Computed values

PET-OMat-S (machine-learned potential) run on ZrMo4 in R-3m, no. 166 finished: E_f = -0.02 eV atom⁻¹
r²SCAN run on NiWO4 in P2/c, +1.5% biaxial strain in the (100) plane (remark: not the ground state) finished: net spin moment = 0.33 μB/atom
HISS run on CH4 in C2/c, at 6 GPa finished: calculated electronic band gap = 10.75 eV
PBEsol+SOC run on Ir4Ru in I4/m finished: calculated electronic band gap = 0.00 eV